| Crystal | Space group | System | Functional | Result |
|---|---|---|---|---|
| (101)-oriented AlAuS2 surface | P42/m | 12.5 Å film | HSE06 hybrid DFT | surface energy 0.4 J/m² |
| HfZr2MoC4 | R3m | - | HSE06 hybrid DFT | density of states within about 0.4 eV of the Fermi level 0.169 states/eV per atom |
| (110)-oriented CoPt8 surface | I4/mmm | 17.5 Å film | GGA-PBEsol | computed band gap 0.0 eV |
| (001)-oriented Sb2Zn surface | P43212 | 10.5 Å film | HSE12s | computed smallest direct gap 1.795 eV |